gaseous TeMe(NHtBu), name: (tert-butylamido)(methyl)tellurium; ωB97M-V//ωB97X-D3(BJ) (remark: not checked against measurements; the ion is at best metastable); adiabatic ionization energy: 7.17 eV
gaseous SeMe(NHtBu), name: (tert-butylamido)(methyl)selenium; CCSD(T)//ωB97X-D3(BJ) (remark: not checked against measurements; the ion is at best metastable); adiabatic ionization energy: 7.40 eV; AEA (anion consists of loosely bound fragments): -0.06 eV; VDE of the anionic complex of weakly interacting fragments: 2.28 eV
gaseous Co(CO)2(SMe2), name: dicarbonyl(dimethyl sulfide)cobalt; ωB97M-V//ωB97X-D3(BJ) (remark: not checked against measurements); adiabatic ionization energy: 5.86 eV
gaseous Ga(Me-amd)2, name: bis(N,N'-dimethylacetamidinato)gallium; ωB97M-V//ωB97X-D3(BJ) (remark: not checked against measurements); adiabatic ionization energy: 4.13 eV
gaseous TeH(NHtBu), name: (tert-butylamido)hydridotellurium; r²SCAN-D4//ωB97X-D3(BJ) (remark: not checked against measurements; the ion is at best metastable); adiabatic ionization energy: 7.29 eV
gaseous Co(NH2)(iPr-amd), name: amido(N,N'-diisopropylacetamidinato)cobalt; B2GP-PLYP-D3(BJ)//ωB97X-D3(BJ) (remark: not checked against measurements; a ground state's spin is unsure); adiabatic ionization energy: 7.26 eV
gaseous NbCl4(thf), name: tetrachloro(tetrahydrofuran)niobium; ωB97M-V//ωB97X-D3(BJ) (remark: not checked against measurements); adiabatic ionization energy: 7.28 eV